{"formula": "bare amorphous HfO2", "case": "reaction Hf(NMe2)4 → Hf(NMe2)3* + NMe2* (Hf(NMe2)4 = tetrakis(dimethylamido)hafnium) at a full inhibitor layer of butanethiol (bound by BuSH → C4H9S* + H*; 0.8 per nm²), 1.19 nm² cell, gas at 10 Pa", "xc": "transition-state theory on HSE06-D3(BJ)//r2SCAN+rVV10", "remark": "not checked against measurements; an unconfirmed saddle; one patch of a glass that a learned potential made; with estimated vibrations", "activation energy of the reaction from the adsorbed state, from the local Arrhenius slope at 250 °C [eV]": 1.32, "log10 k_fwd (k_fwd in s⁻¹, adsorbed reactant) at 250 °C": 0.4, "base-10 logarithm of the reverse rate coefficient in s⁻¹ at 250 °C": 8.5, "log₁₀ of the forward reaction rate per surface site (s⁻¹) at 250 °C, back reaction ignored": 0.4}